crystal; system; theory; remark; result
AlAs (F-43m) with Ge on 6.25% of the As sites (1.4×10²¹ cm⁻³); periodic array of neutral dopants, at the undoped r2SCAN lattice, no spin-orbit coupling; DFT-r2SCAN; not checked against measurements; "spectral weight kept by the unfolded band (at the Fermi surface) 61 %; share of the band on Ge (at the Fermi surface) 22 %; share of the band on the replaced atom before doping (at the Fermi surface) 5.1 %"
Hf-doped GaN (P63mc, 6.25% of Ga sites substituted, 2.7×10²¹ cm⁻³); regularly spaced neutral dopants, constrained to the pristine r2SCAN cell, no SO coupling; TASK on r2SCAN geometries; not checked against measurements; "spectral weight kept by the unfolded band (at the Fermi surface) 61 %; share of the band on Hf (at the Fermi surface) 15 %; share of the band on the replaced atom before doping (at the Fermi surface) 2.3 %"